DFT results

K2ThCu2S4 (potassium thorium copper sulfide) (space group C2/m, monoclinic) (ε_biax = +1.5% in the (100) plane) was studied in DFT (PBEsol), where its wavenumber of the lowest-lying optical phonon at the Brillouin zone centre (negative if imaginary) equals 66.17 cm-1.

KYS2 (space group R-3m) (-1% biaxial strain in the (11-20) plane) was studied in r2SCAN meta-GGA, where its wavenumber of the lowest-lying optical phonon at the Brillouin zone centre (negative if imaginary) equals 110.7 cm-1, its relative permittivity εr (electronic contribution, averaged over directions) equals 4.457 and its static refractive index n(0) averaged over directions equals 2.111.

Within HSE06 hybrid DFT, LuTaAs2 (space group P63/mmc) is found to have a wavenumber of the lowest-lying optical phonon at the Brillouin zone centre (negative if imaginary) of 64.75 cm-1.

GdCuO2 (gadolinium copper oxide) (space group P6_3/mmc, hexagonal) (at 3 gigapascals) was studied in DFT (PBEsol), where its wavenumber of the lowest-lying optical phonon at the Brillouin zone centre (negative if imaginary) equals 23.71 cm-1.

Cu2HfP2 (copper hafnium phosphide) (space group P-3m1, trigonal) (at 2 gigapascals) was studied in PET-MAD-S 1.6 (machine-learned potential), where its wavenumber of the lowest-lying optical phonon at the Brillouin zone centre (negative if imaginary) equals 108.3 cm-1.

Within SevenNet-l3i5 (machine-learned potential), Cs2NaCdF6 (cesium sodium cadmium fluoride) (space group Fm-3m, cubic) (at 4 gigapascals) is found to have a wavenumber of the lowest-lying optical phonon at the Brillouin zone centre (negative if imaginary) of 27.13 cm-1.

the Ni-Al compound Ni2Al (space group Cmc2_1, orthorhombic) (at 2.5 gigapascals) was studied in MACE-MPA-0 (machine-learned potential), where its wavenumber of the lowest-lying optical phonon at the Brillouin zone centre (negative if imaginary) equals 86.34 cm-1.

AlTaO4 (aluminum tantalum oxide) (space group C2/m, monoclinic) (at the lattice parameters of GaTaO4) was studied in r2SCAN meta-GGA, where its wavenumber of the lowest-lying optical phonon at the Brillouin zone centre (negative if imaginary) equals 97.63 cm-1, its relative permittivity εr (electronic contribution, averaged over directions) equals 3.647 and its static refractive index n(0) averaged over directions equals 1.910.

MgTiAuCu (space group F-43m) was studied in PET-MAD-S 1.6 (machine-learned potential), where its wavenumber of the lowest-lying optical phonon at the Brillouin zone centre (negative if imaginary) equals 80.41 cm-1.

Within r2SCAN meta-GGA, La2PtTe (lanthanum platinum telluride) (space group R-3m, rhombohedral) is found to have a wavenumber of the lowest-lying optical phonon at the Brillouin zone centre (negative if imaginary) of 69.57 cm-1.

LaNiO2 (space group P4/mmm) (-2.4% biaxial strain in the (001) plane, other dimensions held) was studied in r2SCAN meta-GGA (remark: doubtful), where its wavenumber of the lowest-lying optical phonon at the Brillouin zone centre (negative if imaginary) equals 108.0 cm-1.

Pt3AuAl8 (space group Pm-3m) was studied in rev-vdW-DF2, where its wavenumber of the lowest-lying optical phonon at the Brillouin zone centre (negative if imaginary) equals 98.98 cm-1.

the La-Hg compound La3Hg2 (space group I4/mmm, tetragonal) was studied in HSEsol, where its wavenumber of the lowest-lying optical phonon at the Brillouin zone centre (negative if imaginary) equals 33.30 cm-1.

Within SOGGA, ordered Ba0.5Ca0.5F (space group R-3m, rhombohedral) is found to have a wavenumber of the lowest-lying optical phonon at the Brillouin zone centre (negative if imaginary) of 106.0 cm-1.

Within DFT (PBEsol), LiNbO3 (lithium niobium oxide) (space group P4mm, tetragonal) is found to have a wavenumber of the lowest-lying optical phonon at the Brillouin zone centre (negative if imaginary) of 167.5 cm-1.

Within HSE06 hybrid DFT, NiSi (space group Pmmn) (+1.12% shear strain between [001] and [010]) is found to have a wavenumber of the lowest-lying optical phonon at the Brillouin zone centre (negative if imaginary) of 188.0 cm-1.